Simulation summary

* Ag2 Pt3 (P1, #1), Li substituting for Ag (site 3 of 4), 1 out of 12: DFT-HSE06 density of states within about 0.4 eV of the Fermi level 0.553 states/eV per atom
* Al1 Ir1 Sc2 (Fm-3m, #225), neutral Al-site vacancy, 32-site supercell: DFT-HSE06 density of states within about 0.4 eV of the Fermi level 0.330 states/eV per atom